* W3MoSe8 in Pmm2, +1.5% biaxial strain in the (010) plane: PBE hole effective mass (harmonic mean over directions) 0.765 m₀